Computed values

W-O cleavage TS with OH⁻ in water, WO2(OH)-OWO2OH cluster model of WO3, 6 further explicit waters, etchant at 1 mol/L, hydrolysis; at this point: W-O breaks / ωB97M-V/SMD//B3LYP-D4 / q_IAO(leaving O): -0.73 e